First-principles data

Q: What does HSE06 hybrid DFT give for Al on Sn's site in α-SnO (space group P4/nmm) (with the pure elements as reservoirs) (remark: an unsure finite-size correction; not checked against measurements)?
A: The defect formation energy E^f for a mid-gap Fermi level is -2.04 eV, the most stable charge state with the Fermi level at midgap is 1 e and the defect formation energy of the +1 charge state for EF at the valence band edge is -2.21 eV.

Q: What does ωB97M-V//ωB97X-D3(BJ) give for the gas-phase dissociative ionization e⁻ + InCl2(AsH3) → InCl2 + AsH3⁺ + 2 e⁻ (remark: not checked against measurements)?
A: The thermochemical onset at 0 K is 10.06 eV.

Task: estimate the optB88-vdW//rev-vdW-DF2 result for the dissociation of adsorbed SiH(CH3)3 into adsorbed Si(CH3)3 and H on Ru(0001) (remark: the same calculation in rev-vdW-DF2 missed its lab check; it probably has a faster way to split; the saddle is mainly another motion than the bond's breaking).
Answer: reaction barrier measured from the adsorbed reactant 0.13 eV and transition-state energy relative to the gas-phase reactant -0.38 eV

Q: What does optB88-vdW//rev-vdW-DF2 give for the reaction HCHO* → CH2* + O* on Mo/Si-terminated tetragonal MoSi2(110) (remark: the same calculation in rev-vdW-DF2 missed its lab check)?
A: The reaction barrier measured from the adsorbed reactant is 0.75 eV and the transition-state energy relative to the gas-phase reactant is -1.15 eV.

Task: estimate the PW6B95-D3(BJ)//ωB97X-D3(BJ) result for the reactant complex of the gas-phase protolysis Ir(MeCp)(chd) + HCl → Ir(chd)Cl + MeCpH (singlet; MeCpH: 1-methylcyclopentadiene, chd: 1,3-cyclohexadiene) (remark: not checked against measurements).
Answer: 298 K enthalpy referenced to the isolated reactants -25.1 kJ mol⁻¹

Q: What does rev-vdW-DF2 give for a substitutional B impurity at a lattice site 4.6 Å beneath the (100) surface of W (B relaxes off the site)?
A: The height of B relative to the top atomic plane of the clean surface is -3.78 Å, the off-site relaxation distance of boron is 0.87 Å, the nearest-neighbor B–W distance is 2.29 Å, the Bader charge of the boron atom is -0.69 e and the largest atomic displacement in the host lattice is 0.11 Å.

Task: estimate the DFT (PBEsol) result for the band of the rock of NH2 bonded to Si (one mode per cell) at the reacting site before the step N-MoCl4* + NH3 → N-MoCl3(NH2)* + HCl (earlier: MoCl5 binds at N-H and loses Cl as HCl; one surface proton had also moved) on (0001) surface of β-Si3N4 bearing 6.0 NH2 and 6.0 NH per square nanometer (1.5 nm² cell) (remark: not checked against measurements; less sure, as it couples to atoms that were held).
Answer: integrated IR absorption intensity per cell, polarised along the surface normal 1.5 km/mol

Q: What does rev-vdW-DF2 give for the reaction Ta(HN(CH3)2)(N(CH3)2)(NH)* → Ta(N(CH3)2)(NH)* + HN(CH3)2* on N-terminated ε-TaN(10-11) (remark: this method missed its lab check)?
A: The reaction barrier measured from the adsorbed reactant is 1.29 eV.

Q: What does scalar-relativistic Hartree-Fock give for an isolated pair of neutral Zn and Cd atoms (lowest electronic state found, relative to the separate atoms) (remark: not checked against measurements)?
A: The interatomic potential at 2.4 Å is 1.212 eV, the interatomic potential at 2.6 Å is 0.760 eV, the interatomic potential at 2.8 Å is 0.497 eV and the interatomic potential at 3 Å is 0.326 eV.

Q: What does r2SCAN on r2SCAN+rVV10 geometries give for an F atom (bonded to 3 Cu of the surface) of reacted FNO (split into F (on Cu) and NO (on Cu)) on bare Cu(111) surface (coverage 1.14 per nm²) (remark: other products may be lower)?
A: The ground-state QTAIM charge of F is -0.71 e, the Q_Bader of F (final state, incl. core-hole charge) is -0.07 e and the adsorbate Bader electron gain in the core-hole state (overstates charge transfer) is 0.38.

Q: What does PBEsol on HSE06 geometries give for a vacancy of C next to a vacancy of C in 4H-SiC (space group P63mc) (4H polytype, charge +1, spin 1/2, on the hexagonal site of C and the quasi-cubic site of C, about Cs symmetry)?
A: The total spin-up minus spin-down population of the C atoms is 0.35 electrons and the total spin-up minus spin-down population of the Si atoms is 0.65 electrons.

Task: estimate the transition-state theory on r2SCAN+rVV10 result for a single Mo adatom at an A step (with a square microfacet) of Ir(111) (remark: this method missed its lab check on barriers).
Answer: interlayer mass-transport rate per path, hopping mechanism, downward, at 25 °C 0.0046 s⁻¹, interlayer mass-transport rate per path, hopping mechanism, downward, at 100 °C 4.8 s⁻¹, interlayer mass-transport rate per path, hopping mechanism, downward, at 250 °C 13000 s⁻¹ and interlayer mass-transport rate per path, hopping mechanism, downward, at 400 °C 1.1e+06 s⁻¹

Task: estimate the rev-vdW-DF2 result for an ordered monolayer of the thiol C11H22S (R-SH → RS* + H*, R = undec-10-enyl, H* on a surface anion) on clean α-Al2O3(0001) surface (remark: not checked against measurements; a small difference, which magnifies errors).
Answer: ΔE per added molecule (2.56 → 3.41 molecules/nm², ΔE < 0 favorable) -2.0 eV and ΔE per added molecule (3.41 → 5.11 molecules/nm², ΔE < 0 favorable) -2.2 eV

Q: What does RPBE + a Boltzmann size-effect model give for Sc3MgRu2 (space group P4/mmm) (averaged over orientations, single crystal with fully diffuse surfaces) (remark: not checked against measurements; its bulk resistivity comes from a calculation that missed its lab check)?
A: The thin-film resistivity at 295 K and 5 nm thickness is 26.2 micro-ohm cm, the thin-film resistivity at 295 K and 10 nm thickness is 19.5 micro-ohm cm, the thin-film resistivity at 295 K and 20 nm thickness is 16.0 micro-ohm cm and the thin-film resistivity at 295 K and 50 nm thickness is 14.0 micro-ohm cm.

Q: What does r2SCAN + one-dimensional multiphonon theory with HSE06 coupling give for the N-H pair (N_i–H_i) in monoclinic HfO2 (net spin 1 μB at charge -1 and 0 μB at charge -2, in a metastable form at charge -2) (remark: one charge is never the lowest (negative U); the same atoms are lower as another defect; other routes probably dominate; depends on where the coupling is taken; such values missed their lab check badly, and real capture can be far faster)?
A: The direct MPE electron capture cross section at room temperature (initial charge -1) is 1.6e-19 cm².

Q: What does r2SCAN+rVV10 on r2SCAN geometries give for an interstitial Ba atom in organosilicate glass (SiCOH) with 25% CH2 bridges (mean over cells' lowest sites) (remark: not checked against measurements; the glass is a bond-switching model)?
A: The transition level ε(2+/0) measured from the VBM is 3.26 eV.